Computed values

Calculations on the (001) surface of Ru2Ni2Cu [C2/m] (10.8 Å film) with PET-OMat-S (machine-learned potential) yield a surface energy σ of 3.03 J m⁻².